DFT results

According to r2SCAN meta-GGA, Al₅GeV₂ (space group P-4m2, tetragonal) has a cell volume per atom of 14.4 Å³/atom.
At the r2SCAN meta-GGA level, Hf₂N₂Sb (space group C2/m, monoclinic) shows a cell volume per atom of 19.2 Å³/atom.